Calculated properties

[DFT-PBEsol] Cu2GaAlSe4 (I-4), neutral Cu vacancy (site 2 of 2), 40-atom cell, from the pure elements: formation energy = 0.38 eV
[PET-MAD-S 1.6 (machine-learned potential)] Mo2 N5 Nb2 Ti1 (P3m1, #156), neutral Ti on the Mo site (TiMo) (site 1 of 2), supercell size: 40 atoms, reference: pure elements: formation energy = -3.67 eV
[AM05] V3As2Se3 (P31m), neutral V-on-As antisite, 24-atom cell, from the pure elements (remark: doubtful: it includes the strain energy of another functional's geometry): formation energy = 0.36 eV
[DFT-r2SCAN] C3 Mo2 W1 (P-6m2, #187), neutral vacancy on the W sublattice (VW), supercell size: 24 atoms, reference: pure elements: formation energy = 6.02 eV
[DFT-PBEsol] C2 Si1 Zr1 (P3m1, #156), neutral vacancy on the Zr sublattice (VZr) (site 2 of 3), supercell size: 36 atoms, reference: pure elements: formation energy = 7.14 eV
[MACE-MPA-0 (machine-learned potential)] Si2N2O (Cmc21), neutral Cu interstitial, 30-atom cell, from the pure elements: formation energy = 2.72 eV
[DFT-PBE] InGaAl2O6 (Cm), neutral O vacancy (next to 2 Al, 1 Ga and 1 In), 30-atom cell, from the pure elements: formation energy = 4.20 eV
[vdW-DF-cx] Mo1 S1 Se3 Ti1 (P3m1, #156), neutral vacancy on the Ti sublattice (VTi) (next to 6 Se), supercell size: 36 atoms, reference: pure elements (remark: doubtful: it includes the strain energy of another functional's geometry): formation energy = 4.71 eV
[PET-OMat-S (machine-learned potential)] In2Al3As5 (C2), neutral In-on-As antisite (site 3 of 3), 40-atom cell, from the pure elements: formation energy = 2.86 eV
[DFT-r2SCAN] Br3 Cl3 Ru2 (Pm, #6), neutral Br on the Cl site (BrCl) (site 5 of 6), supercell size: 32 atoms, reference: pure elements (remark: doubtful: it includes the strain energy of another functional's geometry): formation energy = 0.29 eV
[DFT (LDA)] ScAl5N6 (R3), neutral Al vacancy (site 2 of 3), 24-atom cell, from the pure elements (remark: doubtful: it includes the strain energy of another functional's geometry): formation energy = 9.57 eV
[PET-MAD-S 1.6 (machine-learned potential)] Hf1 O8 Sn3 (Cmmm, #65), neutral Hf on the Sn site (HfSn) (site 2 of 2), supercell size: 24 atoms, reference: pure elements: formation energy = -5.78 eV
[SevenNet-0 (machine-learned potential)] Ge4 Si1 (Imma, #74), neutral vacancy on the Si sublattice (VSi), 30-atom simulation cell, Si-rich chemical potentials: formation energy = 1.83 eV
[DFT-r2SCAN] Hf3Nb2CN4 (R-3m), neutral N vacancy (next to 3 Hf and 3 Nb), 40-atom cell, from the pure elements (remark: doubtful: it includes the strain energy of another functional's geometry): formation energy = 2.20 eV
[DFT-PBE] LiNbO3-type TiFeO3, neutral vacancy on the Fe sublattice (VFe), supercell size: 40 atoms, reference: pure elements: formation energy = -0.30 eV
[DFT-PBEsol] ScTaO4 (scandium tantalate) (Pc, #7), neutral Ta on the Sc site (TaSc), supercell size: 24 atoms, reference: pure elements: formation energy = 3.75 eV